DFT results

Sc5Bi4Te (I4/m); r2SCAN+rVV10; atomic volume 26.4 Å³ per atom
rubidium stannate (Cmcm); HSE06+D3; net spin moment 0.00 μB/atom
Cu3Te2 (P4mm); DFT-r2SCAN (remark: −0.61 eV on another face); r2SCAN-calculated adsorption energy E_ads for CO -0.81 eV
Ta2V3Os (R-3m), (11-23) surface plane; DFT-r2SCAN; WF 4.26 eV